First-principles data

When Mg1 Pb3 S4 (Cmmm, no. 65) is calculated with PBEsol, the volume is 23.7 A^3/atom.
We ran HSE06 on Au1 F5 Pb1 (P-1, no. 2) and found that its calculated band gap is 2.30 eV.
We ran MACE-MPA-0 (machine-learned potential) on CaNiF6 (R-3) (+2.4% biaxial strain in the (11-20) plane) and found that its volume is 15.4 A^3/atom.
We ran r2SCAN on Ga1 O4 Sb1 (C2/m, no. 12) and found that its ⟨d_NN⟩ (Sb site, 6-fold coordination) is 1.985 angstrom.
When Ca1 Cu1 S3 Sc1 (Cmcm, no. 63) is calculated with BEEF-vdW, the volume is 19.4 A^3/atom.
We ran PBEsol on Cl1 F1 Na1 (I4/mmm, no. 139) (under biaxial strain of -0.8% in the (110) plane) and found that its conduction-band effective mass is 0.88 m_0.
We ran r²SCAN-L on Si1 W1 (P4/nmm, no. 129) and found that its formation energy is -0.14 eV/atom.
When Ca3 La1 Se4 (Cmmm, no. 65) is calculated with MACE-MPA-0 (machine-learned potential), the modulus of rigidity (Hill average) is 31.39 GPa, the modulus of elasticity (Hill average) is 77.84 GPa, the ν_VRH is 0.240, the longitudinal sound velocity v_l (polycrystalline) is 4.544 km/s, the aggregate shear-wave velocity V_S is 2.658 km/s and the Debye temperature from elastic constants is 293.0 K.
When C28H12F4N4O2S2 (P-1) (at 2 GPa) is calculated with rVV10 (remark: doubtful: the cell isn't fully relaxed), the conduction-band effective mass is 1.43 m_0.
We ran HSE06 on Ge3 Mg4 Sr1 (P4/mmm, no. 123) and found that its DOS within ~0.2 eV of E_F is 0.095 states/eV per atom, its modulus of rigidity (Hill average) is 41.26 GPa, its modulus of elasticity (Hill average) is 98.02 GPa, its elastic constant C11 is 113.4 GPa, its elastic constant C12 is 16.75 GPa and its elastic constant C13 is 25.27 GPa.
When As1 Cd1 Gd1 O1 (P4/nmm, no. 129) is calculated with r²SCANh, the net magnetic moment μ is 1.75 μB per atom.
When Au3 Mn1 Ti4 (P4/mmm, no. 123) is calculated with HSE06, the net magnetic moment μ is 0.21 μB per atom.
We ran r2SCAN on Cd1 Cl6 Pb1 (R-3, no. 148) and found that its formation energy is -0.97 eV/atom.
When Cd4 S1 Se1 Te2 (I-42m, no. 121) is calculated with vdW-DF3-opt2, the conduction-band effective mass is 0.04 m_0.
We ran PBEsol on La2NiHfO6 (R-3) (remark: not the ground state) and found that its maximum site-projected spin moment is 1.564 μ_B.
We ran HSE06 on BaFeSeO6 (C2) (spins up-down-up-down) and found that its maximum site-projected spin moment is 1.897 μ_B and its energy relative to the FM-initialized state is 5.068 meV per Fe atom.
When La2 Sb1 Se1 (Fd-3m, no. 227) (biaxially strained by +2.4% in the (001) plane, cell otherwise fixed) is calculated with PBEsol, the calculated band gap is 0.00 eV.
We ran HSE06 on GaAl4Sb5 (I-4m2) and found that its calculated band gap is 1.52 eV. Measurements on Al0.8Ga0.2Sb (alloy, F-43m) find a band gap of 1.49 eV (300 K, cast ingot, p-type 8.6e17 to 2.8e18 cm-3, optical).
We ran HSE06 on Al2 Rh2 Si1 (P-3m1, no. 164) and found that its calculated band gap is 0.00 eV.
We ran PET-OMat-S (machine-learned potential) on F6 Mn1 Ti1 (P-1, no. 2) (under biaxial strain of -1% in the (010) plane) and found that its volume is 15.4 A^3/atom.
We ran HSE12s on MgCo2B2 (I4/mmm) and found that its calculated band gap is 0.00 eV.
We ran LDA on A15 V3Pt (Pm-3n) (+2% biaxial strain in the (001) plane) and found that its DOS within ~0.2 eV of E_F is 1.521 states/eV per atom.
We ran r2SCAN on Co3 Y4 Zn1 (Pmm2, no. 25) (under biaxial strain of -0.5% in the (010) plane) (remark: doubtful: it relaxed to a cell whose proportions differ from the given one's by over 8%) and found that its calculated band gap is 0.00 eV.
We ran GW (G0W0@HSE06) on Ge1 Na1 P1 (P63mc, no. 186) and found that its calculated lowest direct band-gap energy E_dir is 2.374 eV.
When orthorhombic CsPbBr3 is calculated with LDA, the calculated lowest direct band-gap energy E_dir is 2.756 eV.
We ran MACE-MPA-0 (machine-learned potential) on Ni3 Si4 Ti2 (P-3m1, no. 164) and found that its modulus of rigidity (Hill average) is 41.20 GPa, its modulus of elasticity (Hill average) is 112.0 GPa, its elastic constant C11 is 193.4 GPa, its elastic constant C12 is 90.01 GPa, its elastic constant C13 is 108.1 GPa and its elastic constant C33 is 195.3 GPa.
When Cu3 W1 (Fm-3m, no. 225) (under biaxial strain of -3.6% in the (001) plane) is calculated with HSE06, the calculated band gap is 0.00 eV.
When Cd2 S5 Se2 Zn5 (R3m, no. 160) is calculated with PET-OMat-S (machine-learned potential), the bulk modulus B_0 is 59 GPa.
We ran PET-OMat-S (machine-learned potential) on Ir2 Mo1 Ni4 W1 (Amm2, no. 38) and found that its volume is 13.0 A^3/atom.
When Co1 Nb1 Si1 (F-43m, no. 216) is calculated with HSEsol, the calculated band gap is 1.57 eV.
When Cr3 Sc1 Ti2 (P4/mmm, no. 123) (under biaxial strain of +1.2% in the (001) plane) is calculated with PBEsol (remark: doubtful), the strain along the (001) plane normal is -0.896 %.
We ran r2SCAN on delta-Al3Ni2 (under +1.5% shear between [1-100] and [0001]) and found that its calculated band gap is 0.00 eV.